Computed values

- hydrogen-terminated silicon (100)-(2×1) with one hydrogen atom at each end of every dimer, gain peak (mostly the antisymmetric C-H stretch of CH3 bonded to O) in the infrared difference spectrum (after less before, reacting groups only, field normal to the surface, 20 cm-1 line width) of the step Si-H* + Hf(OMe)4 → Si-Hf(OMe)3* + MeOH, 1.2 nm² cell: r²SCAN+rVV10 (remark: not checked against measurements; the product may have lower forms) height-matched single-line IR intensity gained per simulation cell 53 km/mol
- β-Si3N4(0001) with 6.0 NH2 and 6.0 NH per nm², gain peak (mostly the scissor of NH2 bonded to Si; the higher in wavenumber of 2 such) in the infrared difference spectrum (after less before, reacting groups only, field normal to the surface, 20 cm-1 line width) of the step N-H* + HfBr4 → N-HfBr3* + HBr, 1.5 nm² cell: r²SCAN+rVV10 (remark: not checked against measurements; the product may have lower forms) height-matched single-line IR intensity gained per simulation cell 30 km/mol
- α-cristobalite SiO2(101) with 4.9 single silanols per nm², gain peak (mostly the O-H stretch of OH bonded to Hf) in the infrared difference spectrum (after less before, reacting groups only, field normal to the surface, 20 cm-1 line width) of the step O-HfI3* + H2O → O-HfI2(OH)* + HI (earlier: HfI4 binds at O-H and loses I as HI), 1.6 nm² cell: r²SCAN+rVV10 (remark: not checked against measurements; the product may have lower forms) height-matched single-line IR intensity gained per simulation cell 19 km/mol
- bare La₂O₃(0001) in its hexagonal phase, gain peak (mostly the rock of CH3 bonded to N; the lower in wavenumber of 2 such) in the infrared difference spectrum (after less before, reacting groups only, field normal to the surface, 20 cm-1 line width) of the step SiMe3(NMe2) → SiMe3* + NMe2*, 1.2 nm² cell: r²SCAN+rVV10 (remark: not checked against measurements; the product may have lower forms) height-matched single-line IR intensity gained per simulation cell 4.7 km/mol
- GaN(10-10) surface with each top-layer Ga capped by one NH₂ and each top-layer N by one H, gain peak (mostly the antisymmetric N-H stretch of hydrogen-bonded NH2 bonded to Ga) in the infrared difference spectrum (after less before, reacting groups only, field normal to the surface, 20 cm-1 line width) of the step N-H* + SiMe3(NMe2) → N-SiMe3* + HNMe2, 1.0 nm² cell: r²SCAN+rVV10 (remark: not checked against measurements; the product may have lower forms) height-matched single-line IR intensity gained per simulation cell 3.4 km/mol
- OH-terminated α-Al₂O₃(0001) with 15.3 bridging OH nm⁻², gain peak (mostly the antisymmetric C-H stretch of CH3 bonded to C) in the infrared difference spectrum (after less before, reacting groups only, field normal to the surface, 20 cm-1 line width) of the step O-H* + Si(nPr)Cl3 → O-Si(nPr)Cl2* + HCl, 1.4 nm² cell: r²SCAN+rVV10 (remark: not checked against measurements; the product may have lower forms) height-matched single-line IR intensity gained per simulation cell 11 km/mol
- a-InGaZnO₄ with 6.9 surface OH sites per nm², gain peak (mostly the O-H stretch of weakly hydrogen-bonded OH bonded to Ga and In) in the infrared difference spectrum (after less before, reacting groups only, field normal to the surface, 20 cm-1 line width) of the step O-Si(SiCl3)Cl2* + H2O → O-Si(SiCl3)Cl(OH)* + HCl (earlier: Si2Cl6 binds at O-H and loses Cl as HCl; SiCl3 = trichlorosilyl), 1.2 nm² cell: r²SCAN+rVV10 (remark: not checked against measurements; one small patch, and a learned potential made the glass; the product may have lower forms) height-matched single-line IR intensity gained per simulation cell 5.1 km/mol
- hydroxylated m-HfO₂(-111) surface (OH coverage: 2.3 nm⁻² terminal, 2.3 nm⁻² bridging), gain peak (mostly the O-H stretch of hydrogen-bonded OH bonded to two Hf; the higher in wavenumber of 2 such) in the infrared difference spectrum (after less before, reacting groups only, field normal to the surface, 20 cm-1 line width) of the step O-H* + Si2Cl6 → O-Si(SiCl3)Cl2* + HCl (SiCl3 = trichlorosilyl), 1.3 nm² cell: r²SCAN+rVV10 (remark: not checked against measurements; the product may have lower forms) height-matched single-line IR intensity gained per simulation cell 51 km/mol
- pristine Ir(111), gain peak (mostly the symmetric C-H stretch of CH3 bonded to N) in the infrared difference spectrum (after less before, reacting groups only, field normal to the surface, 20 cm-1 line width) of the step Ti(NMe2)4 → Ti(NMe2)3* + NMe2*, 1.0 nm² cell: r²SCAN+rVV10 (remark: not checked against measurements; the product may have lower forms) height-matched single-line IR intensity gained per simulation cell 86 km/mol